First-principles data

Calculations on a pair made of a silicon vacancy defect and a carbon antisite on the silicon site in 3C-SiC (space group F-43m) (3C polytype, charge -1, spin 3/2, about Cs symmetry, nucleus: C with 4 C at 1.57 to 1.67 Å, part of the defect, 1.57 Å from the atom with the most spin) with DD-PBE0 on HSE06 geometries yield a carbon-13 contact hyperfine coupling of -7.74 MHz, an anisotropic ¹³C HFC A_aniso (A∥ = A_iso + 2A_aniso) of 0.39 MHz and a Voronoi spin population of the atom of -0.007 electrons.

Calculations on a pair made of an oxygen substitutional and a boron substitutional in diamond (C) (charge -2, spin 1/2, about C1 symmetry, nucleus: C with 3 C at 1.45 to 1.47 Å, 2.95 Å from the atom with the most spin) with PBEsol on HSE06 geometries yield a carbon-13 contact hyperfine coupling of 64.4 MHz, an anisotropic ¹³C HFC A_aniso (A∥ = A_iso + 2A_aniso) of 23.4 MHz and a Voronoi spin population of the atom of 0.198 electrons.